| formula | case | method | remark | core-level Mo 3d binding-energy shift (relative to the same atom without the defect) [eV] |
|---|---|---|---|---|
| Mo(110)/a-SiO2/Mo(110) stack with 1.8 extra O atoms per nm² | Mo atom (bonded to 1 Ti at 2.59 Å, 10 Mo at 2.61 to 3.20 Å and 1 Si at 2.88 Å; bonded to the added Ti; in the electrode's outer plane) at Ti on Si's site (2.5 Å into the amorphous SiO2 from the electrode's outer plane) in a stack | LAK ΔSCF on r2SCAN geometries | atoms' shifts narrowly missed their lab check; one small model of the interface; the stack has a lower, rebuilt form; includes a wider rearrangement of the stack | -0.26 |